HSE06 ΔSCF gives a Zr atom (bonded to 6 O at 2.04 to 2.25 Å; 2.3 Å from the defect's centre; 1.0 Å into the orthorhombic Hf0.5Zr0.5O2 from the interface) at an O vacancy (charge -1; spin moment 1 μB; 0.3 Å into the orthorhombic Hf0.5Zr0.5O2 from the interface) in a stack of o-Hf0.5Zr0.5O2(100) on a-SiO2 (remark: atoms' shifts narrowly missed their lab check; one small model of the interface; the alloy is an ordered stand-in; the mean of any spin-split line; includes a move of the unpaired electrons, which photoemission may not show) a core-level Zr 3d binding-energy shift (relative to the mean line inside the orthorhombic Hf0.5Zr0.5O2 without the defect) of -1.87 eV.
PBEsol ΔSCF on r2SCAN geometries predicts that a vacancy of O next to a vacancy of Zr in monoclinic ZrO2 (P21/c) (charge -2, on the O site with 3 Zr at 2.05 to 2.16 Å, atom: Zr with 6 O at 1.93 to 2.27 Å, 2.3 Å from the defect) (remark: such values missed their lab check, which had only other elements) has a core-level Zr 3d binding-energy shift (relative to the perfect crystal) of -0.44 eV.
HSE06 ΔSCF on r2SCAN geometries gives the F_O defect in monoclinic HfZrO4 (Pc) (polar orthorhombic phase, Hf and Zr in alternate (001) planes, charge +1, on the O site with 2 Hf at 2.04 to 2.13 Å and 1 Zr at 2.17 Å, atom: Zr with 6 O at 2.03 to 2.25 Å and 1 F at 2.32 Å, 2.3 Å from the defect) (remark: such values missed their lab check, which had only other elements) a core-level Zr 3d binding-energy shift (relative to the perfect crystal) of 0.30 eV.